DFT results

Q: What does ωB97M-V//r²SCAN+rVV10 give for the reaction Sc(CH3COO)* + 2 F* → Sc vacancy + ScF2(CH3COO)(g) at a top Sc atom (originally bonded to 5 F) on ScF3(100) at its fivefold site (cell area 1.62 nm²) (remark: not checked against measurements; includes a rearrangement of the surface; the vacancy's form may be peculiar to r2SCAN+rVV10)?
A: The energy to desorb the etch product is 5.89 eV.

Task: estimate the r²SCAN + harmonic transition-state theory result for a Si dangling bond (backed by two Si and one Ge, a model of the Pb1 centre) near the interface of SiO2/Si0.75Ge0.25(001) strained to Si (1.0 Å into the Si0.75Ge0.25 from interface 1, total charge 0, reaction: Si• + NH3 → Si-NH2 + H) (remark: one path at one site in one model; the bonds that change differ from those named; the released atom ends up bonded, not free; only H's modes are counted; no tunnelling; not checked against measurements).
Answer: forward-rate isotope ratio, H over D, at T = 125 °C 5.2 and forward-rate isotope ratio, H over D, at T = 400 °C 2.7